Calculated properties

[PET-OMat-S (machine-learned potential)] rhombohedral ordered InP₀.₅Sb₀.₅ [R3m, #160]: lowest optical phonon frequency at Γ (imaginary shown as negative) = 37.54 cm⁻¹
[PBEsol] bcc Nb, (110) facet, 13.9 Å film: surface energy σ = 2.32 J m⁻² [experiment: Nb (Im-3m): mean surface energy = 2.1 J/m² (high temperature, printed temperature unit doubtful)]
[PBE] monoclinic ordered AlP₀.₃₇₅As₀.₆₂₅ [Cm, #8]: unit cell dimension a = 26.19 angstrom, unit-cell parameter b = 3.996 angstrom, cell length c = 6.922 angstrom
[PET-OMAD-S (machine-learned potential)] orthorhombic Hf₃C₂N [Immm, #71], (001) facet, 9.7 Å film: surface energy σ = 4.10 J m⁻²
[r2SCAN] monoclinic ordered Ga₀.₂₅Al₀.₇₅As [Pm, #6], neutral O interstitial, 32-atom cell: computed largest spacing between adjacent energy levels near the Fermi level = 1.520 eV, computed occupied-unoccupied gap = 1.520 eV [experiment: undoped Ga0.25Al0.75As (alloy, F-43m): band gap = 2.0 eV (300 K, indirect, Schottky barrier photoresponse)]
[PBEsol] Ni₃In₂S₂ shandite, neutral N interstitial, 28-atom cell, from the pure elements (remark: doubtful: it includes the strain energy of another functional's geometry): energy of formation = 2.22 eV
[PBEsol+D3] CdHg2Zn3Se6 [Cm], (010) surface, 19.0 Å film (remark: doubtful: it includes the strain energy of another functional's geometry): surface energy σ = 0.45 J m⁻²
[PBEsol] rhombohedral La₄Si₃O₁₂ [R3̄m, #166]: computed band gap Eg = 4.00 eV